formula	system	theory	remark	ΔE_B(Ga 1s, initial state) with respect to the pristine-film Ga average [eV]	initial-state contribution to the Ga 1s binding energy shift, referenced to the same atom with no defect present [eV]
amorphous InGaZnO4 (cooled at 3 K/ps)	Ga atom (bonded to 4 O; 3.85 Å from the defect) at an O vacancy (charge 0; the missing O was bonded to 2 In and 1 Zn; nearest metals Zn at 1.6 Å, In at 1.9 Å, In at 1.9 Å, Ga at 3.3 Å and Zn at 3.6 Å)	DFT-r2SCAN	not checked against measurements; a learned potential made the glass; with the core hole its sign may differ	0.27	0.04